Calculated properties

RPBE-D3//r2SCAN+rVV10 gives octafluorocyclobutane adsorbed on fluorinated wurtzite ZnO(10-10), with 11.9 F per nm² (coverage 0.75 per nm², intact) (remark: not checked against measurements; the surface is metastable, as it has a lower form) an adsorption energy (negative if bound) of -0.21 eV.
r2SCAN+rVV10 predicts that F2 on the fluorinated rutile SnO2(110) surface carrying 4.7 terminal and 4.7 bridging F atoms per nm² (molecular adsorption, coverage 0.78 nm⁻²) (remark: not checked against measurements; depends on the slab's thickness) has an adsorption energy (negative if bound) of -0.19 eV.
RPBE//rev-vdW-DF2 predicts that Cl* on Al-terminated Al3Ti(110) pre-covered with 11.4 Cl nm⁻² (in-plane cell area 1.4 nm²) (remark: the same calculation in rev-vdW-DF2 missed its lab check on clean surfaces; the surface itself rearranges; the layer rearranges into a lower form than its reference; an adsorbed state may be short-lived; may include a further rebuilding of the surface) has an adsorption energy (negative if bound) of -2.21 eV and a change in adsorption energy from the clean surface (positive if weaker) of 1.12 eV.
RPBE//rev-vdW-DF2 gives the Rh(acac)3 adsorbate on the (211) face of Rh bearing an adlayer of 5.6 aluminum atoms per square nanometer (1.78 nm² cell, acac: acetylacetonate) (remark: the same calculation in rev-vdW-DF2 missed its lab check on clean surfaces) an adsorption energy (negative if bound) of 0.25 eV and a change in adsorption energy from the clean surface (positive if weaker) of 0.23 eV.
RPBE//rev-vdW-DF2 gives BH3 adsorbed on Mo(321) precovered with 7.2 Br per nm² (1.11 nm² cell) (remark: the same calculation in rev-vdW-DF2 missed its lab check on clean surfaces) an adsorption energy (negative if bound) of -1.67 eV and a change in adsorption energy from the clean surface (positive if weaker) of 0.61 eV.
RPBE//rev-vdW-DF2 predicts that atomic I adsorbed on PtSi(011) (indexed with b < a < c, Si termination) pre-dosed to 6.3 I per nm² (in-plane cell area 1.58 nm²) (remark: the same calculation in rev-vdW-DF2 missed its lab check on clean surfaces; the surface itself rearranges) has an adsorption energy (negative if bound) of -0.38 eV and a change in adsorption energy from the clean surface (positive if weaker) of 1.94 eV.
r2SCAN+rVV10//rev-vdW-DF2 gives Co(CO)4 adsorbed on the CH3-precovered Si-terminated CoSi2(111) surface (5.4 CH3/nm²) (in-plane cell area 1.12 nm²) (remark: the same calculation in rev-vdW-DF2 missed its lab check on clean surfaces; the surface itself rearranges) an adsorption energy (negative if bound) of -1.96 eV and a change in adsorption energy from the clean surface (positive if weaker) of 0.11 eV.
RPBE//rev-vdW-DF2 gives CH3CH(CH3)OH on the Ru(0001) surface at a trimethylenemethane precoverage of 2.9 nm⁻² (1.02 nm² cell, tmm: trimethylenemethane) (remark: the same calculation in rev-vdW-DF2 missed its lab check on clean surfaces) an adsorption energy (negative if bound) of 0.10 eV.
r2SCAN+rVV10//rev-vdW-DF2 predicts that Al(CH3CH(CH2)CH3)2F adsorbed on Al-terminated Ni2Al3(10-11) (remark: the same calculation in rev-vdW-DF2 missed its lab check) has an adsorption energy (negative if bound) of -2.29 eV and a formation energy (against Al(s), CH4(g), HF(g) and H2(g)) of 2.13 eV.
rev-vdW-DF2 predicts that Ni(EtCp)2 adsorbed on Al/Ni-terminated NiAl(110) precovered with 4.9 C2H5 per nm² (in-plane cell area 1.64 nm²) (remark: this method missed its lab check on clean surfaces) has an adsorption energy (negative if bound) of -0.83 eV and a change in adsorption energy from the clean surface (positive if weaker) of 0.21 eV.
r2SCAN+rVV10//rev-vdW-DF2 predicts that CO adsorbed on CsCl-type RuSi(110), Ru/Si termination, Si precoverage 14.4 nm⁻² (in-plane cell area 0.97 nm²) (remark: the same calculation in rev-vdW-DF2 missed its lab check on clean surfaces; an adsorbed state may be short-lived) has an adsorption energy (negative if bound) of -0.59 eV and a change in adsorption energy from the clean surface (positive if weaker) of 1.28 eV.
r2SCAN+rVV10 predicts that O2 adsorbate on bixbyite Y2O3(111) bearing 9.3 F per nm² from fluorination (molecular adsorption, coverage 0.52 nm⁻²) (remark: not checked against measurements; one of several forms of this termination) has an adsorption energy (negative if bound) of -0.20 eV.
optB88-vdW//rev-vdW-DF2 predicts that Al(Me-amd)(CH3)2 adsorbed on Al/Cu-terminated η2-CuAl(001) (axes b < c < a) (Me-amd: N,N'-dimethylacetamidinate) (remark: the same calculation in rev-vdW-DF2 missed its lab check) has an adsorption energy (negative if bound) of -2.12 eV and a formation energy (against Al(s), CH4(g), NH3(g) and H2(g)) of 2.17 eV.
rev-vdW-DF2 gives TaF5 on the Al-terminated (110) surface of Al3Ta precovered with 17.9 Ta/nm² (in-plane cell area 1.4 nm²) (remark: this method missed its lab check on clean surfaces; an adsorbed state may be short-lived; it may split as it lands) an adsorption energy (negative if bound) of -4.47 eV and a change in adsorption energy from the clean surface (positive if weaker) of -2.26 eV.
RPBE gives AsH3 adsorbate on the clean (100) surface of copper (molecular adsorption, coverage 0.99 nm⁻²) (remark: the same calculation in r2SCAN+rVV10 missed its lab check) an adsorption energy (negative if bound) of -0.20 eV.
ωB97M-V//r2SCAN+rVV10 predicts that RuCp2 adsorbed on bare amorphous HfO2 (molecular adsorption, coverage 0.84 nm⁻²) (remark: not checked against measurements; one small patch, and a learned potential made the glass) has an adsorption energy (negative if bound) of -1.22 eV.
rev-vdW-DF2//r2SCAN+rVV10 gives SiMe3Cl adsorbed on GaN(10-10), with one OH on each top Ga and one H on each top N (molecular adsorption, coverage 1.01 nm⁻²) (remark: not checked against measurements; at best metastable, as a reacted form is lower in r2SCAN+rVV10) an adsorption energy (negative if bound) of -0.43 eV.
RPBE//rev-vdW-DF2 predicts that SiCl4 on Co/Si-terminated CoSi(100) with 20.5 preadsorbed Co atoms/nm² (in-plane cell area 1.17 nm²) (remark: the same calculation in rev-vdW-DF2 missed its lab check on clean surfaces) has an adsorption energy (negative if bound) of 0.45 eV and a change in adsorption energy from the clean surface (positive if weaker) of 0.19 eV.
optB88-vdW//rev-vdW-DF2 gives Si2H6* on Cl-precovered Ir(111), 7.8 Cl nm⁻² (in-plane cell area 1.03 nm²) (remark: the same calculation in rev-vdW-DF2 missed its lab check on clean surfaces; the layer rearranges into a higher form than its reference, and a lower one may exist; a pose with a barely broken bond is lower; an adsorbed state may be short-lived; it may split as it lands; the search may have missed a lower arrangement of the layer) an adsorption energy (negative if bound) of -0.63 eV.
r2SCAN+rVV10 gives BF3 on the bare (111) surface of bixbyite In2O3 (molecular adsorption, coverage 0.56 nm⁻²) (remark: not checked against measurements) an adsorption energy (negative if bound) of -2.08 eV.
rev-vdW-DF2//r2SCAN+rVV10 predicts that SiHMe3 adsorbed on hydroxylated β-Ga2O3(010), with 5.8 terminal OH and 5.8 bridging OH per nm² (coverage 0.73 per nm², intact) (remark: not checked against measurements) has an adsorption energy (negative if bound) of -0.51 eV.
rev-vdW-DF2//r2SCAN+rVV10 predicts that RuO4 adsorbed on Si(111)-(1×1)-Cl with monolayer Cl termination of the top Si atoms (molecular adsorption, coverage 0.87 nm⁻²) (remark: not checked against measurements; at best metastable, as a reacted form is lower in r2SCAN+rVV10) has an adsorption energy (negative if bound) of -0.20 eV.
r2SCAN+rVV10//rev-vdW-DF2 predicts that adsorbed SiCl4 on the Ni-terminated δ-phase Ni2Si(100) slab (lattice parameters b < a < c) with a preadsorbed PF3 coverage of 2.9 nm⁻² (in-plane cell area 1.05 nm²) (remark: the same calculation in rev-vdW-DF2 missed its lab check on clean surfaces) has an adsorption energy (negative if bound) of -0.77 eV and a change in adsorption energy from the clean surface (positive if weaker) of 0.38 eV.
r2SCAN+rVV10 gives ZrCl4 adsorbed on bare WC(0001), ending in W (coverage 1.14 per nm², intact) (remark: this method missed its lab check; partly dissociated, with a bond stretched by over 18%; at best metastable, as a reacted form is lower in r2SCAN+rVV10) an adsorption energy (negative if bound) of -2.77 eV.